crystal & space group & system & method & remark & extinction coefficient at 589 nm \\
\hline
monoclinic HfZrSnS3Se3 & No. 8 & same cell size and shape as HfZrTiS3Se3 & HSE06+D3(BJ) & doubtful & 0.608 \\
Lu2S3 & Pnma & - & CAM-B3LYP & doubtful & 0.000 \\
AgGaSO & Pc & P1 order with 50% unlike pairs & evGW@r2SCAN & doubtful & 0.001 \\
CaCu$_{2}$As$_{2}$ & P4/nmm, #129 & - & r2SCAN meta-GGA & doubtful & 1.276 \\
Na2CdGeS4 & Pmn21 & - & DFT (PBEsol) & doubtful & 0.041 \\
As$_{4}$Se$_{2}$S$_{3}$ & C2/c, #15 & under uniaxial strain of -3.6% in the [100] direction & HSE06+D3(BJ) & doubtful & 0.490 \\
Ba$_{2}$Y$_{2}$O$_{5}$ & P2$_{1}$/c, #14 & - & HSE06 hybrid DFT & - & 0.000 \\
ordered Sn$_{0.5}$Si$_{2.5}$C & Pmm2, #25 & strained +5.4% in shear between [010] and [100] & r2SCAN+rVV10 & doubtful & 3.672 \\